Simulation summary

Compound  Case  Method  Remark  Result
the gas-phase reaction Ir(thd)(C2H4)2 → Ir(thd)(C2H4) + C2H4  thd: 2,2,6,6-tetramethyl-3,5-heptanedionato  a collision-limit estimate on ωB97M-V//PBE0-D3(BJ)  not checked against measurements  log10 of the upper limit to the high-pressure-limit rate constant (s⁻¹) at 200 °C -5.4; log10 of the upper limit to the high-pressure-limit rate constant (s⁻¹) at 300 °C -1.1; log10 of the upper limit to the high-pressure-limit rate constant (s⁻¹) at 400 °C 1.9
Si(100)-(2×1) surface with two Cl per dimer (one on each atom) versus an amorphous SiO2 surface with 4.1 OH sites per nm²  initial uptake of SiH3Cl with no inhibitor, under 10 Pa of precursor  transition-state theory on optB88-vdW//r2SCAN+rVV10 (no better than guessing on published processes)  r2SCAN+rVV10 missed its lab check on sticking probabilities; first steps on ideal surfaces, not a film's selectivity; one patch of a glass that a learned potential made; the limits are for a further step that takes 1 s or no time; the slab has a lower form; this approach missed its lab check on selectivity  lower bound of the common logarithm of the Cl-terminated Si to SiO2 uptake-rate ratio at T = 400 °C -20.7; lower bound of the common logarithm of the Cl-terminated Si to SiO2 uptake-rate ratio at T = 500 °C -19.8; lower bound of the common logarithm of the Cl-terminated Si to SiO2 uptake-rate ratio at T = 600 °C -19.0; upper limit of the log10 uptake rate ratio, Cl-terminated Si vs. SiO2, at 400 °C -5.3; upper limit of the log10 uptake rate ratio, Cl-terminated Si vs. SiO2, at 500 °C -4.6; upper limit of the log10 uptake rate ratio, Cl-terminated Si vs. SiO2, at 600 °C -4.0
nitrided SiO2 on Si0.75Ge0.25(110) strained to Si  Ge atom (bonded to 2 Si at 2.39 Å and 2 Ge at 2.44 Å; 8.4 Å into the Si0.75Ge0.25 from the interface) in a stack  r2SCAN ΔSCF on HSE06 geometries  atoms' shifts narrowly missed their lab check; one small model of the interface  core-level shift (CLS) of Ge 2p from its mean binding energy at interior sites of the Si0.75Ge0.25 0.05 eV
clean RuAl(110)  surface Ru atom (bonded to H, 6 Al and 4 Ru, and to 2 C and Pt of the adsorbate; 0.5 Å above the adsorbate-free surface's top heavy atom) beside intact adsorbed Pt(MeCp)Me3, surface coverage 1.00 nm⁻²  RPBE ΔSCF on r2SCAN+rVV10 geometries  its lab check passed, but had no case like this; partly dissociated, with a bond stretched by over 18%; its calibration, in a metal, may not carry over; at best metastable, as a reacted form is lower  binding energy Eb of the ruthenium 3d5/2 level with respect to the Fermi energy after calibration to one experimental line 279.38 eV